DFT results

DFT (PBEsol) run on YbNi2As2 in I4/mmm, -1% (100) biaxial strain finished: volume = 15.3 Å³/atom
r2SCAN meta-GGA run on CdSnSi2O7 in C2 finished: density = 5.032 g/cm³, mean distance to the nearest neighbour = 1.716 Å, lattice constant a = 6.790 Å, lattice constant b = 8.519 Å, lattice constant c = 4.663 Å, β of the conventional cell = 102.3 °
r2SCAN meta-GGA run on MnRu4Pb3 in I4/mmm, +1.6% (001) biaxial strain finished: density of states within about 0.4 eV of the Fermi level = 0.659 states/eV per atom, largest spin moment on one atom = 4.106 μB, energy relative to the unstrained cell = 7.381 meV/atom, mean in-plane stress, positive in tension = 4.330 GPa
HSE06 hybrid DFT run on LiAg2NbSe4 in P-42m finished: mean electron effective mass = 1.16 m_e
SevenNet-0 (machine-learned potential) run on Mg5HgS4Se2 in P3m1 finished: shear modulus (Hill average) = 15.54 GPa, Young's modulus (Hill average) = 42.06 GPa, elastic constant C11 = 71.60 GPa, elastic constant C12 = 40.22 GPa, elastic constant C13 = 34.15 GPa, elastic constant C33 = 69.32 GPa
PBEsol+DMFT run on NbFeBC in P4/nmm, fixed HfFeBC cell finished: largest lasting moment of a d shell in the paramagnet = 1.099 μB, largest instantaneous moment of a d shell = 2.003 μB, mass enhancement of the quasiparticles = 2.454
DFT (PBEsol) run on NbCoNiAl in F-43m finished: density of states within about 0.4 eV of the Fermi level = 0.949 states/eV per atom, spin polarisation near the Fermi level = -11.74 %
DFT (PBEsol) run on Fe2Co in I4/mmm finished: volume = 11.0 Å³/atom